Formula  System  Functional  Remark  Shortest Sn-S distance (Sn with 5 neighbors) [Å]  Longest Sn-S distance (Sn with 5 neighbors) [Å]
SnS-type phase of monolayer SnS  at -4% biaxial strain, uniform polarization reversal at fixed lattice, at the transition state  r²SCAN+rVV10  not checked against measurements  2.56  3.03